ZnTe/CdS0.375Se0.375Te0.25 heterostructure, strained to GaSb (110) by HSE06 + SOC → conduction band offset ΔEc (positive if lower in ZnTe) -1.22 eV, valence band offset ΔEv (positive if lower in CdS0.375Se0.375Te0.25) 0.575 eV, theoretical energy gap of ZnTe 1.95 eV, theoretical energy gap of CdS0.375Se0.375Te0.25 1.31 eV
InAs/In0.5625Ga0.4375As0.5625Sb0.4375 heterostructure, strained to InAs (110) by HSE06 + SOC → conduction band offset ΔEc (positive if lower in InAs) 0.305 eV, valence band offset ΔEv (positive if lower in In0.5625Ga0.4375As0.5625Sb0.4375) -0.339 eV, theoretical energy gap of InAs 0.300 eV, theoretical energy gap of In0.5625Ga0.4375As0.5625Sb0.4375 0.265 eV
Ge0.9375Si0.0625/Ge0.78125Si0.21875 heterostructure, strained to Ge0.78125Si0.21875 (001) by HSE06 + SOC → conduction band offset ΔEc (positive if lower in Ge0.9375Si0.0625) -0.00706 eV, valence band offset ΔEv (positive if lower in Ge0.78125Si0.21875) 0.162 eV, theoretical energy gap of Ge0.9375Si0.0625 0.778 eV, theoretical energy gap of Ge0.78125Si0.21875 0.933 eV
Mg0.75Hg0.25S/Zn0.4375Cd0.5625S0.75Te0.25 heterostructure, strained to Zn0.4375Cd0.5625S0.75Te0.25 (110) by HSE06 + SOC → conduction band offset ΔEc (positive if lower in Mg0.75Hg0.25S) -0.0773 eV, valence band offset ΔEv (positive if lower in Zn0.4375Cd0.5625S0.75Te0.25) -0.947 eV, theoretical energy gap of Mg0.75Hg0.25S 2.72 eV, theoretical energy gap of Zn0.4375Cd0.5625S0.75Te0.25 1.70 eV
AlP0.5625As0.4375/GaP0.4375As0.5625 heterostructure, strained to GaP0.4375As0.5625 (001) by HSE06 + SOC → conduction band offset ΔEc (positive if lower in AlP0.5625As0.4375) 0.519 eV, valence band offset ΔEv (positive if lower in GaP0.4375As0.5625) -0.649 eV, theoretical energy gap of AlP0.5625As0.4375 2.05 eV, theoretical energy gap of GaP0.4375As0.5625 1.92 eV
In0.8125Ga0.1875As0.6875P0.3125/Ga0.375In0.625As heterostructure, strained to InP (001) by HSE06 + SOC → conduction band offset ΔEc (positive if lower in In0.8125Ga0.1875As0.6875P0.3125) -0.0931 eV, valence band offset ΔEv (positive if lower in Ga0.375In0.625As) -0.0996 eV, theoretical energy gap of In0.8125Ga0.1875As0.6875P0.3125 0.728 eV, theoretical energy gap of Ga0.375In0.625As 0.536 eV
In0.0625Ga0.9375As0.6875Sb0.3125/In0.625Al0.375As on InP(001) by HSE06 + SOC → conduction band offset ΔEc (positive if lower in In0.0625Ga0.9375As0.6875Sb0.3125) 0.0517 eV, valence band offset ΔEv (positive if lower in In0.625Al0.375As) 0.492 eV, theoretical energy gap of In0.0625Ga0.9375As0.6875Sb0.3125 0.605 eV, theoretical energy gap of In0.625Al0.375As 1.15 eV
Ge/Si0.90625Sn0.09375 on Si0.75Ge0.25(001) by HSE06 + SOC → conduction band offset ΔEc (positive if lower in Ge) -0.427 eV, valence band offset ΔEv (positive if lower in Si0.90625Sn0.09375) 0.661 eV, theoretical energy gap of Ge 0.583 eV, theoretical energy gap of Si0.90625Sn0.09375 0.818 eV
Ga0.6875In0.3125As/Al0.8125Ga0.1875As0.75Sb0.25 heterostructure, strained to GaAs (001) by HSE06 + SOC → conduction band offset ΔEc (positive if lower in Ga0.6875In0.3125As) 0.435 eV, valence band offset ΔEv (positive if lower in Al0.8125Ga0.1875As0.75Sb0.25) 0.106 eV, theoretical energy gap of Ga0.6875In0.3125As 0.878 eV, theoretical energy gap of Al0.8125Ga0.1875As0.75Sb0.25 1.42 eV
PbSn0.75Zr0.25O3/SrSn0.75Zr0.25O3 heterostructure, strained to PbSn0.75Zr0.25O3 (001) by a dielectric-dependent hybrid + SOC (remark: this method failed a lab check: barrier for electrons) → conduction band offset ΔEc (positive if lower in PbSn0.75Zr0.25O3) 0.303 eV
AlP0.9375As0.0625/AlAs heterostructure, strained to GaAs (001) by HSE06 + SOC → conduction band offset ΔEc (positive if lower in AlP0.9375As0.0625) 0.417 eV, valence band offset ΔEv (positive if lower in AlAs) -0.316 eV, theoretical energy gap of AlP0.9375As0.0625 1.87 eV, theoretical energy gap of AlAs 1.97 eV
Ge0.25Si0.75/Ge0.46875Si0.53125 heterostructure, strained to Si (001) by HSE06 + SOC → conduction band offset ΔEc (positive if lower in Ge0.25Si0.75) 0.0877 eV, valence band offset ΔEv (positive if lower in Ge0.46875Si0.53125) -0.224 eV, theoretical energy gap of Ge0.25Si0.75 0.935 eV, theoretical energy gap of Ge0.46875Si0.53125 0.799 eV
AlP0.3125As0.6875/AlP0.4375As0.5625 heterostructure, strained to GaAs (110) by HSE06 + SOC → conduction band offset ΔEc (positive if lower in AlP0.3125As0.6875) -0.0379 eV, valence band offset ΔEv (positive if lower in AlP0.4375As0.5625) 0.0442 eV, theoretical energy gap of AlP0.3125As0.6875 1.98 eV, theoretical energy gap of AlP0.4375As0.5625 1.99 eV
Ga0.6875In0.3125Sb/Ga0.4375In0.5625Sb heterostructure, strained to Ga0.4375In0.5625Sb (001) by HSE06 + SOC → conduction band offset ΔEc (positive if lower in Ga0.6875In0.3125Sb) 0.0298 eV, valence band offset ΔEv (positive if lower in Ga0.4375In0.5625Sb) 0.0650 eV, theoretical energy gap of Ga0.6875In0.3125Sb 0.0796 eV, theoretical energy gap of Ga0.4375In0.5625Sb 0.174 eV
In0.5Al0.5As0.875P0.125/Ga0.9375In0.0625As heterostructure, strained to In0.9375Ga0.0625P (001) by HSE06 + SOC → conduction band offset ΔEc (positive if lower in In0.5Al0.5As0.875P0.125) -0.373 eV, valence band offset ΔEv (positive if lower in Ga0.9375In0.0625As) -0.467 eV, theoretical energy gap of In0.5Al0.5As0.875P0.125 1.55 eV, theoretical energy gap of Ga0.9375In0.0625As 0.715 eV
NaSb0.25Ta0.75O3/LaAlO3 heterostructure, strained to NdGaO3 (001) by a dielectric-dependent hybrid + SOC (remark: this method failed a lab check: barrier for electrons) → conduction band offset ΔEc (positive if lower in NaSb0.25Ta0.75O3) 0.988 eV
Ga0.25Al0.75P/GaP heterostructure, strained to GaP (110) by HSE06 + SOC → conduction band offset ΔEc (positive if lower in Ga0.25Al0.75P) 0.453 eV, valence band offset ΔEv (positive if lower in GaP) -0.431 eV, theoretical energy gap of Ga0.25Al0.75P 2.20 eV, theoretical energy gap of GaP 2.22 eV
In0.1875Al0.25Ga0.5625As0.375P0.625/GaAs heterostructure, strained to GaAs (001) by HSE06 + SOC → conduction band offset ΔEc (positive if lower in In0.1875Al0.25Ga0.5625As0.375P0.625) -0.283 eV, valence band offset ΔEv (positive if lower in GaAs) -0.384 eV, theoretical energy gap of In0.1875Al0.25Ga0.5625As0.375P0.625 1.97 eV, theoretical energy gap of GaAs 1.30 eV
Ge0.25Si0.75/Sn0.0625Ge0.9375 heterostructure, strained to Ge0.25Si0.75 (001) by HSE06 + SOC → conduction band offset ΔEc (positive if lower in Ge0.25Si0.75) 0.305 eV, valence band offset ΔEv (positive if lower in Sn0.0625Ge0.9375) -0.924 eV, theoretical energy gap of Ge0.25Si0.75 1.02 eV, theoretical energy gap of Sn0.0625Ge0.9375 0.401 eV
GaAs0.625Sb0.375/AlAs0.625Sb0.375 on InP(110) by HSE06 + SOC → conduction band offset ΔEc (positive if lower in GaAs0.625Sb0.375) 0.512 eV, valence band offset ΔEv (positive if lower in AlAs0.625Sb0.375) 0.467 eV, theoretical energy gap of GaAs0.625Sb0.375 0.589 eV, theoretical energy gap of AlAs0.625Sb0.375 1.57 eV
Ge/AlAs0.75P0.25 on Ge(110) by HSE06 + SOC (remark: this method failed a lab check: barrier for electrons) → conduction band offset ΔEc (positive if lower in Ge) -0.0760 eV
Ga0.75In0.25As/Al0.5Ga0.5As0.75Sb0.25 heterostructure, strained to GaAs (001) by HSE06 + SOC → conduction band offset ΔEc (positive if lower in Ga0.75In0.25As) 0.544 eV, valence band offset ΔEv (positive if lower in Al0.5Ga0.5As0.75Sb0.25) -0.0495 eV, theoretical energy gap of Ga0.75In0.25As 0.950 eV, theoretical energy gap of Al0.5Ga0.5As0.75Sb0.25 1.44 eV
Ga0.5Al0.5As/In0.125Ga0.875As0.875Sb0.125 heterostructure, strained to GaAs (001) by HSE06 + SOC → conduction band offset ΔEc (positive if lower in Ga0.5Al0.5As) -0.530 eV, valence band offset ΔEv (positive if lower in In0.125Ga0.875As0.875Sb0.125) -0.549 eV, theoretical energy gap of Ga0.5Al0.5As 1.96 eV, theoretical energy gap of In0.125Ga0.875As0.875Sb0.125 0.877 eV
β-Ga1.25Al0.75O3/β-Ga2O3 heterostructure, strained to β-Ga2O3 (010) by a dielectric-dependent hybrid + SOC → conduction band offset ΔEc (positive if lower in β-Ga1.25Al0.75O3) -0.748 eV, theoretical energy gap of β-Ga1.25Al0.75O3 5.78 eV, theoretical energy gap of β-Ga2O3 5.04 eV
Zn0.375Cd0.625Se/Zn0.5625Cd0.4375S0.3125Se0.6875 on InP(001) by HSE06 + SOC → conduction band offset ΔEc (positive if lower in Zn0.375Cd0.625Se) 0.182 eV, valence band offset ΔEv (positive if lower in Zn0.5625Cd0.4375S0.3125Se0.6875) 0.0920 eV, theoretical energy gap of Zn0.375Cd0.625Se 1.62 eV, theoretical energy gap of Zn0.5625Cd0.4375S0.3125Se0.6875 1.89 eV
AlSb0.5625P0.4375/Al0.375In0.625As heterostructure, strained to Al0.375In0.625As (001) by HSE06 + SOC → conduction band offset ΔEc (positive if lower in AlSb0.5625P0.4375) -0.358 eV, valence band offset ΔEv (positive if lower in Al0.375In0.625As) 0.174 eV, theoretical energy gap of AlSb0.5625P0.4375 1.32 eV, theoretical energy gap of Al0.375In0.625As 1.13 eV
Si0.59375Ge0.34375Sn0.0625/Si0.71875Ge0.21875Sn0.0625 on Si0.34375Ge0.65625(001) by HSE06 + SOC → conduction band offset ΔEc (positive if lower in Si0.59375Ge0.34375Sn0.0625) -0.113 eV, valence band offset ΔEv (positive if lower in Si0.71875Ge0.21875Sn0.0625) 0.0601 eV, theoretical energy gap of Si0.59375Ge0.34375Sn0.0625 0.898 eV, theoretical energy gap of Si0.71875Ge0.21875Sn0.0625 0.846 eV
AlP0.6875As0.3125/AlP heterostructure, strained to AlP (001) by HSE06 + SOC → conduction band offset ΔEc (positive if lower in AlP0.6875As0.3125) -0.0217 eV, valence band offset ΔEv (positive if lower in AlP) 0.281 eV, theoretical energy gap of AlP0.6875As0.3125 1.99 eV, theoretical energy gap of AlP 2.25 eV
Al0.9375In0.0625N/Ga0.8125Al0.1875N heterostructure, strained to GaN (0001) by HSE06 + SOC → conduction band offset ΔEc (positive if lower in Al0.9375In0.0625N) -0.752 eV, theoretical energy gap of Al0.9375In0.0625N 4.72 eV, theoretical energy gap of Ga0.8125Al0.1875N 3.57 eV
Ga0.4375Al0.5625As/GaAs heterostructure, strained to GaAs (001) by HSE06 + SOC → conduction band offset ΔEc (positive if lower in Ga0.4375Al0.5625As) -0.324 eV, valence band offset ΔEv (positive if lower in GaAs) -0.328 eV, theoretical energy gap of Ga0.4375Al0.5625As 1.96 eV, theoretical energy gap of GaAs 1.30 eV
InAs/Ga0.5625Al0.4375Sb heterostructure, strained to GaSb (001) by HSE06 + SOC → conduction band offset ΔEc (positive if lower in InAs) 1.26 eV, valence band offset ΔEv (positive if lower in Ga0.5625Al0.4375Sb) -0.401 eV, theoretical energy gap of InAs 0.263 eV, theoretical energy gap of Ga0.5625Al0.4375Sb 1.12 eV
Ga0.0625In0.9375Sb/Ga0.1875In0.8125Sb heterostructure, strained to Ga0.1875In0.8125Sb (001) by HSE06 + SOC → conduction band offset ΔEc (positive if lower in Ga0.0625In0.9375Sb) -0.0167 eV, valence band offset ΔEv (positive if lower in Ga0.1875In0.8125Sb) 0.0266 eV, theoretical energy gap of Ga0.0625In0.9375Sb 0.0766 eV, theoretical energy gap of Ga0.1875In0.8125Sb 0.0865 eV